According to DFT (PBEsol), aluminum arsenate (AlAsO4) in #216 has a calculated band-gap energy of 4.04 eV.
As measured, HfSiO4 (amorphous) has a band gap of 6.0 eV. According to HSE03, HfSiO4 in I41/amd has a calculated band-gap energy of 6.93 eV.